DFT results

| Compound | Space group | System | Theory | Result |
|---|---|---|---|---|
| TaNi2Al5 | I4/mmm | external pressure of 6 GPa | DFT-HSE06 | volume 13.3 Å³ per atom |
| Mg2YSbO6 | R3 | - | DFT-HSE06 | volume 11.6 Å³ per atom |
| BiMn2F9 | P-3m1 | - | DFT-PBEsol | formation energy -2.39 eV per atom |
| Lu2NbVO8 | I-4m2 | - | AK13 | mean electron effective mass 2.01 electron masses |